Calculated properties

compound  symmetry  system  theory  remark  result
La2GaNiB2N2  P-4m2  -  DFT (r2SCAN)  -  phonon-limited in-plane resistivity ρ_ab at 300 K 20.99 μΩ·cm; phonon-limited electrical resistivity ρ_c at 300 K 65.19 μΩ·cm; electron-phonon coupling strength λ 0.512; electron mean free path λ (300 K) 5.635 nm
rhombohedral COSe  R3m  lattice parameters set to COS values  HSE06+D3  -  theoretical band gap E_g 5.08 eV
orthorhombic LuO₃  Cmcm  under biaxial strain of +1% in the (001) plane  DFT (r2SCAN)  without LO-TO splitting  highest phonon wavenumber at q = 0 (without LO–TO splitting) 1184 cm^-1
orthorhombic KTlGeCl₅Br  Imm2  lattice parameters set to RbTlGeCl₅Br values  hybrid DFT (HSE06)  -  theoretical band gap E_g 2.78 eV
Ga4Al2N3P3  P3m1  -  PET-OMAD-S (machine-learned potential)  -  lowest q = 0 optical phonon frequency ν_opt (minus sign if imaginary) 50.41 cm^-1
rhombohedral Cu₄SiP  R3̄m  -  TM  doubtful: the cell isn't fully relaxed  N(E) within ~0.2 eV of E_F 0.375 states/eV per atom
monoclinic Sc₂TiC₂  C2/c  -  DFT (r2SCAN)  -  formation enthalpy -0.77 eV atom⁻¹
TaNb2Sb3  I41md  -  DFT (PBEsol)  -  volume per atom 20.7 Å^3/atom